Calculated properties

Calculations on AlSi2Te6 (C2/c) with r²SCAN+rVV10 yield a 11 component of the elastic stiffness tensor in Voigt notation of 32.9 GPa, a 12 component of the elastic stiffness tensor in Voigt notation of 5.0 GPa, a 13 component of the elastic stiffness tensor in Voigt notation of 15.8 GPa, a 22 component of the elastic stiffness tensor in Voigt notation of 22.3 GPa, a 23 component of the elastic stiffness tensor in Voigt notation of 5.1 GPa and a 33 component of the elastic stiffness tensor in Voigt notation of 58.0 GPa.
Calculations on Pd4AgAl (P4/mmm) with r²SCAN yield a 11 component of the elastic stiffness tensor in Voigt notation of 224 GPa, a 12 component of the elastic stiffness tensor in Voigt notation of 109 GPa, a 13 component of the elastic stiffness tensor in Voigt notation of 146 GPa, a 33 component of the elastic stiffness tensor in Voigt notation of 192 GPa, a 44 component of the elastic stiffness tensor in Voigt notation of 81.8 GPa and a 66 component of the elastic stiffness tensor in Voigt notation of 48.4 GPa.
With r²SCAN, we obtain for layered perovskite La2Ag2Ti3O10 (remark: elastically unstable) a 11 component of the elastic stiffness tensor in Voigt notation of 287 GPa, a 12 component of the elastic stiffness tensor in Voigt notation of 82.7 GPa, a 13 component of the elastic stiffness tensor in Voigt notation of 103 GPa, a 33 component of the elastic stiffness tensor in Voigt notation of 154 GPa, a 44 component of the elastic stiffness tensor in Voigt notation of -5.7 GPa and a 66 component of the elastic stiffness tensor in Voigt notation of 88.0 GPa.
With r²SCAN, we obtain for HfZrPd (I4mm) a 11 component of the elastic stiffness tensor in Voigt notation of 223 GPa, a 12 component of the elastic stiffness tensor in Voigt notation of 86.3 GPa, a 13 component of the elastic stiffness tensor in Voigt notation of 114 GPa, a 33 component of the elastic stiffness tensor in Voigt notation of 154 GPa, a 44 component of the elastic stiffness tensor in Voigt notation of 67.3 GPa and a 66 component of the elastic stiffness tensor in Voigt notation of 52.7 GPa.